Simulation summary

According to r2SCAN+SOC, pyrite-type ruthenium(IV) sulfide (remark: The undoped crystal's own electrons and holes change the coefficient by 10 μV/K or more up to 10¹⁸ per cm³ at 600 K and up to 10¹⁹ at 900 K, and the second set's often at heavier doping and lower temperature too. Those values, of which some even have their sign reversed, hang on the gap, and on giving electrons and holes the same relaxation time. r2SCAN usually makes a gap too narrow. HSE06 gives these bands a gap of 1.72 eV) has a undoped carriers of each sign (600 K) of 4.5e+16 per cm³ and a undoped carriers of each sign (900 K) of 1.4e+18 per cm³.
At the r2SCAN+rVV10 level, tetragonal MgCu2SiTe4 in I-42m, no. 121 shows an energy above hull of 25 meV/atom, a cohesive energy of 3.43 eV/atom, a density of 5.23 g/cm³ and a formation energy with spin-orbit coupling of -0.307 eV/atom.
At the HSE06+SOC level, hole carriers in benitoite-type BaSi4O9 shows a Seebeck coefficient at 900 K (doping 1e+18 per cm³) of 799 μV/K, a Seebeck coefficient at 900 K (doping 1e+19 per cm³) of 601 μV/K, a Seebeck coefficient at 900 K (doping 1e+20 per cm³) of 403 μV/K and a Seebeck coefficient at 900 K (doping 1e+21 per cm³) of 208 μV/K.
According to r2SCAN+SOC, hole carriers in orthorhombic TiTeSe4 in Imma, no. 74 (remark: The undoped crystal's own electrons and holes change the coefficient by 10 μV/K or more up to 10¹⁸ per cm³ at 300 K, up to 10¹⁹ at 600 K and up to 10²⁰ at 900 K, and the second set's often at heavier doping and lower temperature too. Those values hang on the gap, and on giving electrons and holes the same relaxation time. r2SCAN usually makes a gap too narrow. HSE06 gives these bands a gap of 0.45 eV) has a Seebeck coefficient at 600 K (doping 1e+18 per cm³) of 105 μV/K, a Seebeck coefficient at 600 K (doping 1e+19 per cm³) of 158 μV/K and a Seebeck coefficient at 600 K (doping 1e+20 per cm³) of 121 μV/K.
At the r2SCAN+rVV10 and r2SCAN level, orthorhombic strontium zinc arsenide (Sr2ZnAs2) in Cmc2_1, no. 36 shows a mean longitudinal polar phonon of 23 meV.
According to r2SCAN+SOC, hole carriers in monoclinic RbSH (rubidium bisulfide) in P2_1/m, no. 11 has a Seebeck coefficient at 300 K (doping 1e+18 per cm³) of 584 μV/K, a Seebeck coefficient at 300 K (doping 1e+19 per cm³) of 389 μV/K, a Seebeck coefficient at 300 K (doping 1e+20 per cm³) of 214 μV/K and a Seebeck coefficient at 300 K (doping 1e+21 per cm³) of 92 μV/K.
At the r2SCAN+rVV10 level, orthorhombic cesium palladium arsenide (Cs2PdAs2) in Cmcm, no. 63 shows a vibrational free energy (50 K) of 17 meV/atom, a vibrational free energy (100 K) of 8 meV/atom, a vibrational free energy (200 K) of -25 meV/atom, a vibrational free energy (298 K) of -70 meV/atom, a vibrational free energy (600 K) of -250 meV/atom and a vibrational free energy (1000 K) of -550 meV/atom.
According to r2SCAN+U and HSE06, MgNiF4 in I41md (remark: signs depend on the cell's orientation) has a piezoelectric strain coefficient (d15) of 0.2 pC/N, a piezoelectric strain coefficient (d31) of -0.1 pC/N and a piezoelectric strain coefficient (d33) of 0.0 pC/N.
According to r2SCAN, double perovskite UZnSr2O6 has a rms displacement along one axis at 0 K (Sr) of 0.042 Å, a rms displacement along one axis at 0 K (Zn) of 0.042 Å, a rms displacement along one axis at 0 K (U) of 0.026 Å and a rms displacement along one axis at 0 K (O) of 0.062 Å.
According to r2SCAN+rVV10, orthorhombic strontium aluminum phosphide (Sr3AlP3) in Pnma, no. 62 (at 600 K) has a median speed (heat carriers along the worst direction) of 2.1 km/s and a median lifetime (heat carriers along the worst direction) of 8.3 ps.
According to r2SCAN, monoclinic TiNa2OS2 in P2_1/c, no. 14 has a strongest infrared line of 617 cm-1, a strongest infrared line's intensity of 1367 km/mol, a total infrared intensity of 3465 km/mol and a highest polar longitudinal frequency of 811 cm-1.
At the r2SCAN level, PrSbO4 in P21/c shows a vibrational free energy (50 K) of 66 meV/atom, a vibrational free energy (100 K) of 64 meV/atom, a vibrational free energy (200 K) of 55 meV/atom, a vibrational free energy (298 K) of 38 meV/atom, a vibrational free energy (600 K) of -50 meV/atom and a vibrational free energy (1000 K) of -221 meV/atom.